RhNiAl2 in P4/mmm, (110) surface, 10.4 Å film; PBE; average DOS within approximately ±0.2 eV of the Fermi level 0.466 states/eV per atom
magnesium chloride (MgCl2) in Pmma, freestanding sheet, 3 layers; HSE06; calculated band-gap energy 5.88 eV; vs measured: bulk MgCl2 (R-3m): band gap 9.2 eV
zinc sulfide (ZnS) in P4_2/mnm, (001) surface, 3.8 Å film; HSE06@PBE; ionization energy 7.30 eV; vs measured: ZnS (phase not stated): ionisation energy 7.5 eV
PbCdSSe in R3m; PET-MAD-S 1.6 (machine-learned potential); compression modulus 38 GPa